- Mg4HgS5 (Cmc21): r2SCANh formation enthalpy -1.39 eV/atom
- CsSbTeO6 (Imma): DFT-r2SCAN formation enthalpy -1.54 eV/atom
- La2ThSe5 (Pnma): DFT-r2SCAN formation enthalpy -2.27 eV/atom
- Sr14Nb6O29 (P1): r2SCAN+rVV10 formation enthalpy -3.22 eV/atom